Calculated properties

ωB97M-V//ωB97X-D3(BJ) predicts that gaseous ZrClBr2 (name: dibromochlorozirconium) has a positive-ion energy change on relaxing from the neutral's geometry of -0.20 eV.
B3LYP-D4/C-PCM gives the first intermediate in the aqueous cleavage of the Si-O bond of Si(OH)3-OSi(OH)F2 (a cluster model of SiO2) by water (helped by H3PO4) (3 further explicit waters, etchant at 1 mol/L, associative path; at this point: adduct) a Si–O_LG distance (LG: leaving group) of 1.705 angstrom.